{"compound": "a-InGaO (In:Ga = 1:2)", "system": "Ga atom (bonded to 4 O at 1.83 to 1.88 Å) (the lower in coupling of 2 such), quenched, defect-free, sample ID 5", "method": "r2SCAN with semicore states", "remark": "such values missed their lab check; a learned potential made the glass", "nuclear quadrupole coupling constant C_Q of ⁷¹Ga [MHz]": -17.6}
{"compound": "amorphous In-Ga-Zn oxide (In:Ga:Zn = 1:4:1)", "system": "Ga atom (bonded to 4 O at 1.81 to 1.89 Å) (the highest in coupling of 4 such), defect-free, quenched sample 3", "method": "LAK on r2SCAN geometries", "remark": "such values missed their lab check; a learned potential made the glass", "nuclear quadrupole coupling constant C_Q of ⁷¹Ga [MHz]": 22.8}
{"compound": "amorphous In-Ga-Zn oxide (In:Ga:Zn = 2:3:1)", "system": "Ga atom (bonded to 5 O; to 4 O without the defect; 3.88 Å from the defect) at an O vacancy with one H 3.9 Å away (charge -1; as H on metal; the missing O was bonded to 1 In, 2 Ga and 1 Zn; the metals nearest to the vacant site are Zn at 1.5 Å, Ga at 1.8 Å, Ga at 2.1 Å, Zn at 2.6 Å and In at 3.6 Å)", "method": "LAK on r2SCAN geometries", "remark": "such values missed their lab check; a learned potential made the glass; metals trap two of the electrons, and in HSE06 such forms are almost never as stable as charge +1", "nuclear quadrupole coupling constant C_Q of ⁷¹Ga [MHz]": -12.1}
{"compound": "amorphous Ga-Zn oxide (Ga:Zn = 5:1)", "system": "Ga atom (bonded to 5 O at 1.88 to 2.03 Å), defect-free, quenched sample 8", "method": "r2SCAN with semicore states", "remark": "such values missed their lab check; a learned potential made the glass", "nuclear quadrupole coupling constant C_Q of ⁷¹Ga [MHz]": 8.3}
{"compound": "a-GaZnO (Ga:Zn = 1:1)", "system": "Ga atom (bonded to 4 O; 2.72 Å from the defect) at interstitial H (charge -1; as H on metal; nearest metals Ga at 1.5 Å, Zn at 2.1 Å, Ga at 2.7 Å, Zn at 2.9 Å and Ga at 3.1 Å)", "method": "r²SCAN", "remark": "such values missed their lab check; a learned potential made the glass; usually not the lowest form at this charge; includes a lasting rearrangement of the glass; the sign means little, as η is near 1", "nuclear quadrupole coupling constant C_Q of ⁷¹Ga [MHz]": -11.5, "quadrupolar asymmetry parameter η_Q": 0.93}
{"compound": "a-GaZnO (Ga:Zn = 2:1)", "system": "Ga atom (bonded to 4 O at 1.79 to 1.87 Å) (the higher in coupling of 2 such), quenched, defect-free, sample ID 4", "method": "r2SCAN with semicore states", "remark": "such values missed their lab check; a learned potential made the glass", "nuclear quadrupole coupling constant C_Q of ⁷¹Ga [MHz]": 23.9}
{"compound": "amorphous Ga2O3", "system": "Ga atom (bonded to 4 O; 3.27 Å from the defect) at an O vacancy holding one H (charge +1; as H on metal; the missing O was bonded to 3 Ga; nearest metals Ga at 2.0 Å, Ga at 2.0 Å, Ga at 2.2 Å, Ga at 3.1 Å and Ga at 3.3 Å)", "method": "r²SCAN", "remark": "such values missed their lab check; a learned potential made the glass", "nuclear quadrupole coupling constant C_Q of ⁷¹Ga [MHz]": 16.7, "quadrupolar asymmetry parameter η_Q": 0.69}
{"compound": "a-InGaO (In:Ga = 1:5)", "system": "Ga atom (bonded to 4 O; 2.54 Å from the defect) at interstitial H (charge +1; as a hydroxyl; nearest metals Ga at 2.2 Å, Ga at 2.5 Å, In at 2.6 Å, Ga at 2.8 Å and Ga at 3.0 Å)", "method": "r²SCAN", "remark": "such values missed their lab check; a learned potential made the glass", "nuclear quadrupole coupling constant C_Q of ⁷¹Ga [MHz]": -20.0, "quadrupolar asymmetry parameter η_Q": 0.22}
{"compound": "amorphous mixed oxide of indium, gallium and zinc in the atomic proportions 2:1:2", "system": "Ga atom (bonded to 4 O; 3.61 Å from the defect) at interstitial H (charge -1; as a hydroxyl; nearest metals In at 2.6 Å, In at 2.6 Å, Zn at 2.8 Å, In at 2.9 Å and Zn at 3.1 Å)", "method": "LAK on r2SCAN geometries", "remark": "such values missed their lab check; a learned potential made the glass; it may ionize in a larger cell; metals trap two of the electrons, and in HSE06 such forms are almost never as stable as charge +1", "nuclear quadrupole coupling constant C_Q of ⁷¹Ga [MHz]": 29.6}
{"compound": "amorphous In-Ga-Zn oxide (In:Ga:Zn = 1:3:2)", "system": "Ga atom (bonded to 5 O; 3.73 Å from the defect) at an O vacancy (charge 0; the missing O was bonded to 1 In and 2 Ga; nearest metals Ga at 1.6 Å, Ga at 1.8 Å, In at 2.5 Å, Ga at 3.0 Å and Zn at 3.2 Å)", "method": "HSE06 on r2SCAN geometries", "remark": "such values missed their lab check; a learned potential made the glass", "nuclear quadrupole coupling constant C_Q of ⁷¹Ga [MHz]": 6.5}
{"compound": "amorphous mixed oxide of indium, gallium and zinc in the atomic proportions 3:2:1", "system": "Ga atom (bonded to 4 O; 3.44 Å from the defect) at an O vacancy holding one H (charge +1; as H on metal; the missing O was bonded to 2 In and 2 Ga; nearest metals Ga at 1.8 Å, Ga at 2.1 Å, In at 2.5 Å, In at 2.6 Å and In at 3.6 Å)", "method": "r²SCAN", "remark": "such values missed their lab check; a learned potential made the glass", "nuclear quadrupole coupling constant C_Q of ⁷¹Ga [MHz]": 17.5, "quadrupolar asymmetry parameter η_Q": 0.10}
{"compound": "a-InGaO (In:Ga = 2:1)", "system": "Ga atom (bonded to 4 O; 2.94 Å from the defect) at interstitial H (charge -1; as a hydroxyl; nearest metals Ga at 2.5 Å, In at 2.5 Å, In at 2.9 Å, In at 2.9 Å and Ga at 2.9 Å)", "method": "r²SCAN", "remark": "such values missed their lab check; a learned potential made the glass; metals trap two of the electrons, and in HSE06 such forms are almost never as stable as charge +1; includes a lasting rearrangement of the glass", "nuclear quadrupole coupling constant C_Q of ⁷¹Ga [MHz]": -14.7, "quadrupolar asymmetry parameter η_Q": 0.85}
{"compound": "a-InGaO (In:Ga = 3:1)", "system": "Ga atom (bonded to 5 O; 3.98 Å from the defect) at an O vacancy holding one H (charge +1; as H on metal; the missing O was bonded to 3 In and 1 Ga; nearest metals In at 2.1 Å, In at 2.1 Å, Ga at 2.4 Å, In at 2.6 Å and In at 3.6 Å)", "method": "r²SCAN", "remark": "such values missed their lab check; a learned potential made the glass; the sign means little, as η is near 1", "nuclear quadrupole coupling constant C_Q of ⁷¹Ga [MHz]": 13.4, "quadrupolar asymmetry parameter η_Q": 0.98}